Simulation summary

compound; space group; system; functional; result; expt.
MgHgZnTe3; Imm2; +1% uniaxial strain along [010]; PBEsol; "a 4.463 Å; b-axis length 4.526 Å; length of lattice vector c 18.94 Å; D_calc 5.843 g cm⁻³; avg. NN distance r_NN 2.720 Å; shortest center-to-vertex distance in the Zn coordination polyhedron 2.651 Å"; -
Ga5AlN6; P3m1; -; PBEsol; "a 3.172 Å; length of lattice vector c 15.48 Å; D_calc 5.661 g cm⁻³; avg. NN distance r_NN 1.932 Å"; -
Ag3CuIn4; Pmm2; +1.5% biaxial strain in the (001) plane; r2SCAN; "a 3.189 Å; b-axis length 8.904 Å; length of lattice vector c 5.744 Å; D_calc 8.617 g cm⁻³; avg. NN distance r_NN 2.834 Å; shortest center-to-vertex distance in the In coordination polyhedron 2.772 Å"; -
alpha-sodium cobalt oxide; -; -1.5% uniaxial strain along [0001]; PBEsol; "a 2.899 Å; length of lattice vector c 15.15 Å; D_calc 5.148 g cm⁻³; avg. NN distance r_NN 2.018 Å; shortest center-to-vertex distance in the Na coordination polyhedron 2.298 Å; distance from Na to its farthest first-shell neighbor 2.298 Å"; unstrained NaCoO2 (rhombohedral, ABCABC oxygen packing, R-3m): a = 2.88, c = 15.58 Å (powder)
SnGe3Si2N8; Pm; +0.8% biaxial strain in the (001) plane; PBEsol; "a 8.007 Å; b-axis length 3.102 Å; length of lattice vector c 8.056 Å; D_calc 4.819 g cm⁻³; avg. NN distance r_NN 1.804 Å; shortest center-to-vertex distance in the Si coordination polyhedron 1.744 Å"; -
La3YO6; Cm; -2% biaxial strain in the (001) plane; PBEsol; "a 13.35 Å; b-axis length 3.781 Å; length of lattice vector c 6.741 Å; D_calc 6.734 g cm⁻³; avg. NN distance r_NN 2.313 Å; shortest center-to-vertex distance in the Y coordination polyhedron 2.210 Å"; -
Ni6GaAl; P4/mmm; -; PBEsol; "a 3.523 Å; length of lattice vector c 7.051 Å; D_calc 8.516 g cm⁻³; avg. NN distance r_NN 2.490 Å; shortest center-to-vertex distance in the Ga coordination polyhedron 2.491 Å; distance from Ga to its farthest first-shell neighbor 2.495 Å"; -
Zn8S5Se3; P3m1; +1% biaxial strain in the (0001) plane; r2SCAN; "a 3.918 Å; length of lattice vector c 25.28 Å; D_calc 4.547 g cm⁻³; avg. NN distance r_NN 2.364 Å; shortest center-to-vertex distance in the Zn coordination polyhedron 2.330 Å; distance from Zn to its farthest first-shell neighbor 2.458 Å"; -